When Sc12Co5Al [Immm] is calculated with DFT-PBEsol, the shear modulus G is 41 GPa and the Young's modulus of elasticity is 105 GPa.